Computed values

| formula | space group | functional | E_form [eV per atom] |
|---|---|---|---|
| ordered GaTe₀.₅S₀.₅ | No. 160 | PET-OMat-S+D3(BJ) (machine-learned potential) | -0.45 |
| Ga₂Al₂B₃As₇ | No. 119 | r2SCAN+D3(BJ)-ATM | -0.15 |